{"compound": "C49 TiSi2", "space_group": "Cmcm", "system": "-1% biaxial strain in the (100) plane", "method": "OFR2", "average DOS within approximately ±0.2 eV of the Fermi level [states/eV per atom]": 0.260, "strain-induced change in total energy [meV atom⁻¹]": 2.440, "mean in-plane stress (negative in compression) [GPa]": -2.659}
{"compound": "cubic GeLuNi4", "space_group": "F-43m, #216", "method": "rMS-RPBEl", "average DOS within approximately ±0.2 eV of the Fermi level [states/eV per atom]": 0.764}
{"compound": "orthorhombic Si2V3W", "space_group": "Fmm2, #42", "method": "DFT-r2SCAN", "average DOS within approximately ±0.2 eV of the Fermi level [states/eV per atom]": 0.944, "isotropically averaged Drude plasma energy [eV]": 3.524, "directionally averaged resistivity–mean free path product [10⁻¹⁶ Ω m²]": 10.84}
{"compound": "tetragonal Cu2PbSe4Zn", "space_group": "I-42m, #121", "method": "DFT-r2SCAN", "average DOS within approximately ±0.2 eV of the Fermi level [states/eV per atom]": 0.278}
{"compound": "trigonal GeHf3Sn2", "space_group": "P3m1, #156", "system": "on the lattice of Pb3GeSn2", "method": "MVS", "remark": "doubtful: a control may not isolate what it is meant to, or may not be quite as described", "average DOS within approximately ±0.2 eV of the Fermi level [states/eV per atom]": 0.643}
{"compound": "Fe2Ni3Au", "space_group": "P4/mmm", "system": "on the lattice of Fe2Ni3Cu", "method": "DFT (LDA)", "average DOS within approximately ±0.2 eV of the Fermi level [states/eV per atom]": 0.772, "spin polarization near the Fermi level [%]": -23.11, "maximum atom-resolved spin moment [μB]": 2.321}
{"compound": "cubic CrGe", "space_group": "P213, #198", "system": "+1.5% biaxial strain in the (001) plane", "method": "rev-vdW-DF2", "average DOS within approximately ±0.2 eV of the Fermi level [states/eV per atom]": 1.009, "spin polarization near the Fermi level [%]": 40.03, "maximum atom-resolved spin moment [μB]": 1.065}
{"compound": "orthorhombic Fe3Ni2Ta", "space_group": "Fmm2, #42", "method": "BEEF-vdW", "average DOS within approximately ±0.2 eV of the Fermi level [states/eV per atom]": 0.825, "spin polarization near the Fermi level [%]": -48.80, "maximum atom-resolved spin moment [μB]": 2.611}